DFT results

KHoS2 [R-3m] by DFT-r2SCAN -> density-of-states mass of the electrons 1.41 mₑ, density-of-states mass of the holes 1.72 mₑ, electrons' least distance to the next band, among the states near their edge 2.57 eV, electron mass in the lightest direction 0.50 mₑ, electron mass in the heaviest direction 0.74 mₑ, distance from the electrons' edge to the other spin's 0.00 eV
K2MgS2 [Ibam] by DFT-HSE06 -> calculated band gap 3.90 eV